compound	case	functional	remark	Zn 2p3/2 chemical shift referenced to the substrate's own Zn 2p3/2 line [eV]
clean wurtzite ZnO(10-10)	surface Zn atom (bonded to 3 O, and to F of the adsorbate; level with the adsorbate-free surface's top heavy atom) beside the adsorbed product of the step WF6 → WF5* + F*, coverage 0.75 per nm²	PBEsol ΔSCF on r2SCAN+rVV10 geometries	its lab check passed, but had no case like this; the product may have lower forms	0.23